Task: estimate the revTPSS result for BrHIY in P63mc, hexagonal (under uniaxial strain of +2% in the [0001] direction).
Answer: calculated lowest direct band-gap energy E_dir 3.566 eV

Q: What does PET-OMAD-S (machine-learned potential) give for wurtzite GaSb?
A: The atomic volume is 28.5 Å³/atom.